Computed values

rev-vdW-DF2 predicts that the band of the C-C stretch of CH3 bonded to C (mixed with the rock of CH3 bonded to C; the higher in wavenumber of 2 such; one mode per cell) at the reacting site after the step O-AlMe(OiPr)* + H2O → O-Al(OH)(OiPr)* + CH4 (earlier: AlMe2(OiPr) monomer binds at O-H and loses Me as CH4) on amorphous InGaZnO4 surface model (OH coverage = 6.9 nm⁻²) (1.2 nm² per periodic cell) (remark: such values missed their lab check in r2SCAN+rVV10; one small patch, and a learned potential made the glass; the product may have lower forms) has a harmonic frequency ω of 1130 cm⁻¹.
GGA-PBEsol predicts that the band of the O-H stretch of weakly hydrogen-bonded OH bonded to Si (the lower in wavenumber of 2 such; 3 modes per cell) at the reacting site before the step O-SiMe3* + Al2Me6 → O-Al2Me5* + SiMe4 (earlier: SiMe3(NMe2) binds at O-H and loses NMe2 as HNMe2) on α-cristobalite SiO2(101) with a single-silanol density of 4.9 nm⁻² (1.6 nm² per periodic cell) (remark: such values missed their lab check in r2SCAN+rVV10) has an intensity-weighted band centre (harmonic) of 3489 cm⁻¹.
rev-vdW-DF2 gives the band of the skeletal bend at Ti bonded to three Ir and three N (one mode per cell) at the reacting site after the step Ti(NMe2)4 → Ti(NMe2)3* + NMe2* on bare Ir(111) (1.0 nm² cell) (remark: such values missed their lab check in r2SCAN+rVV10; the product may have lower forms) a harmonic frequency ω of 321 cm⁻¹.
r2SCAN+rVV10 predicts that the band of the antisymmetric deformation of CH3 bonded to N (mixed with the umbrella of CH3 bonded to N; 8 modes per cell) at the reacting site after the step SiMe2(NMe2)2 → SiMe2(NMe2)* + NMe2* on clean alpha-Al2O3 (0001) (1.4 nm² per periodic cell) (remark: such values missed their lab check in r2SCAN+rVV10; other bonds also changed, which the equation doesn't show; the product may have lower forms) has an intensity-weighted band centre (harmonic) of 1488 cm⁻¹ and a harmonic wavenumber with deuterium substituted for hydrogen of 1073 cm⁻¹.
r²SCAN gives the (P(N) + Ca(Ga)) complex in GaN (charge 0, C3v symmetry, local vibrational mode: the 2nd highest of 2, mainly a stretch of Ca-P, in a phonon gap) (remark: its lab check passed, but had no case like this) a harmonic frequency ω of 378 cm⁻¹ and a harmonic wavenumber (⁴⁴Ca in place of ⁴⁰Ca at a Ca 2.59 Å from the defect's P) of 375 cm-1.
PBEsol at r2SCAN's lattice gives C on O's site next to Sc on Hf's site in HfO2 (Pca21) (charge +3, at a 3-fold site of O, C1 symmetry, local vibrational mode: the 2nd highest of 3, an asymmetric O-C-O stretch) (remark: its lab check passed, but had no case like this) a harmonic frequency ω of 1164 cm⁻¹.
HSE06 at r2SCAN's lattice gives the (H(i) + S(C)) complex in C (Fd-3m) (charge 0, Cs symmetry, local vibrational mode: the highest of 3, mainly a stretch of S-H) a harmonic frequency ω of 3160 cm⁻¹.
GGA-PBEsol gives the band of the rock of CH2 bonded to C and three Mo (one mode per cell) at the reacting site after the step ZnEt2 → ZnEt* + Et* on Mo(110) (clean) (1.1 nm² per periodic cell) (remark: such values missed their lab check in r2SCAN+rVV10; the product may have lower forms) a harmonic frequency ω of 648 cm⁻¹.
PBEsol at r2SCAN's lattice predicts that the (H(i) + Cl(O)) complex in cuprite (Cu2O) (charge -2, C1 symmetry, local vibrational mode: the 2nd highest of 3, mainly a stretch of Cu-H) (remark: the structure may be metastable in r2SCAN) has a harmonic frequency ω of 1129 cm⁻¹.
r2SCAN+rVV10 gives the band of the rock of NH2 bonded to Hf and N (mixed with the twist of NH2 bonded to Hf and N; one mode per cell) at the reacting site after the step N-HfCl3* + N2H4 → N-HfCl2(NHNH2)* + HCl (earlier: HfCl4 binds at N-H and loses Cl as HCl) on β-Si3N4(0001) with 6.0 NH2/nm² and 6.0 NH/nm² (1.5 nm² per periodic cell) (remark: such values missed their lab check in r2SCAN+rVV10; the product may have lower forms; less sure, as it couples to atoms that were held) a harmonic frequency ω of 571 cm⁻¹ and a harmonic wavenumber with deuterium substituted for hydrogen of 424 cm⁻¹.
rev-vdW-DF2 gives the band of the C-H stretch of CH3 bonded to N (the lower in wavenumber of 2 such; 2 modes per cell) at the reacting site before the step NMe2* → NMe* + CH3* (earlier: NMe2 is adsorbed alone) on Ru(0001) (clean) (1.0 nm² per periodic cell) (remark: such values missed their lab check in r2SCAN+rVV10) an intensity-weighted band centre (harmonic) of 2708 cm⁻¹.
r²SCAN gives S(Zn) in zincblende SZn (F-43m) (charge +2, Cs symmetry, further mode above the host's phonon bands: the 2nd highest of 7 calculated, largest on an S with 3 Zn and 1 S as neighbours) (remark: the structure may be metastable in r2SCAN; the ground state's spin is unsure; the defect has a further local mode, which wasn't calculated) a harmonic frequency ω of 384 cm⁻¹.
PBEsol at r2SCAN's lattice predicts that the (N(O) + Li(Ga)) complex in beta-Ga2O3 (C2/m) (charge +3, at a 4-fold site of Ga and a 3-fold site of O, C1 symmetry, local vibrational mode: the highest of 3, mainly a stretch of O-N) (remark: its lab check passed, but had no case like this) has a harmonic frequency ω of 1397 cm⁻¹.
r2SCAN+rVV10 gives the band of the antisymmetric C-H stretch of CH3 bonded to C (6 modes per cell) at the reacting site after the step Si-H* + Hf(NEtMe)4 → Si-Hf(NEtMe)3* + HNEtMe on dimerized 2×1 (100) surface of Si0.5Ge0.5 with one hydrogen atom chemisorbed on each dimer atom (1.2 nm² per periodic cell) (remark: one random arrangement of the alloy; the product may have lower forms) an intensity-weighted band centre (harmonic) of 3093 cm⁻¹, an anharmonic wavenumber estimated from a Morse potential of 2964 cm⁻¹ and a harmonic wavenumber with deuterium substituted for hydrogen of 2291 cm⁻¹.
rev-vdW-DF2 gives the band of the skeletal bend at Mo bonded to five F and three Rh (mixed with the skeletal bend at Rh bonded to F and 9 Rh; skeletal bend at Rh bonded to F, Mo and 9 Rh; the lower in wavenumber of 2 such; one mode per cell) at the reacting site after the step MoF6 → MoF5* + F* on bare Rh(111) (1.0 nm² cell) (remark: such values missed their lab check in r2SCAN+rVV10; the product may have lower forms) a harmonic frequency ω of 275 cm⁻¹.
GGA-PBEsol predicts that the band of the rock of GeH2 bonded to two Ge (mixed with the rock of GeH2 bonded to Ge; one mode per cell) at the reacting site after the step Ge2H6(g) → Ge2H5* + H* (at neighbouring atoms of two dimers in one row (bare Si and bare Ge)) on clean Si(001)-(2×1) surface (2.4 nm² per periodic cell) (remark: the product may have lower forms; less sure, as it couples to atoms that were held) has a harmonic frequency ω of 315 cm⁻¹.